First-principles data

Formula, Space group, Method, Remark, Result
CaMg₂Cd₃, P4/mmm, r2SCAN meta-GGA, without LO-TO splitting, top zone-centre optical mode 199 1/cm
LaSb2, P21/c, DFT (PBEsol), -, average first-shell bond length around the Sb site 2.930 Å
wurtzite manganese monoxide, P6₃mc, DFT (PBEsol), not the ground state, magnetization M 2.50 μ_B/atom
inverse Heusler Mn₂NiGa, F4̄3m, r²SCAN-L, -, magnetization M 1.89 μ_B/atom
layered perovskite Rb₂MgF₄, -, r²SCAN+D3(BJ), without LO-TO splitting, top zone-centre optical mode 432 1/cm
bismuth tribromide, C2/m, HISS, -, calculated energy gap 3.74 eV
H3SI, R3m, rev-vdW-DF2, -, mean atomic volume 17.9 Å³/atom
Sc2In2GaN5, R-3m, DFT (PBEsol), -, electron band mass 0.45 mₑ